Computed values

r2SCAN meta-GGA gives MnZn12 (Im-3) (remark: doubtful) a lowest optical phonon at the zone centre (negative if imaginary) of 51.42 cm⁻¹. MACE-MPA-0 (machine-learned potential) predicts that Ga3AlP2Sb2 (P3m1) has a lowest optical phonon at the zone centre (negative if imaginary) of 44.12 cm⁻¹. DFT (PBEsol) predicts that V2Ni (Fmmm) has a lowest optical phonon at the zone centre (negative if imaginary) of 140.9 cm⁻¹. PET-OMat-S (machine-learned potential) gives GaB2 (P6/mmm) a lowest optical phonon at the zone centre (negative if imaginary) of 33.19 cm⁻¹. AM05 gives cubic perovskite SrSiO3 (at 15 GPa) a lowest optical phonon at the zone centre (negative if imaginary) of 274.1 cm⁻¹, a mean electronic relative permittivity of 3.904, a long-wavelength refractive index (mean over directions) of 1.976 and a birefringence (extraordinary less ordinary index) of 0.000. Experimentally, SrSiO3 (monoclinic) at ambient pressure has a refractive index of 1.637 (at 589 nm, larger of two listed indices). PET-OMat-S (machine-learned potential) predicts that SnGe4C (I-4m2) (at 3 GPa) has a lowest optical phonon at the zone centre (negative if imaginary) of 50.19 cm⁻¹. SevenNet-l3i5 (machine-learned potential) gives La2Ni3Ga (P-6m2) a lowest optical phonon at the zone centre (negative if imaginary) of 55.97 cm⁻¹. r2SCAN meta-GGA predicts that In2SiSTe2 (P3m1) has a lowest optical phonon at the zone centre (negative if imaginary) of 37.93 cm⁻¹.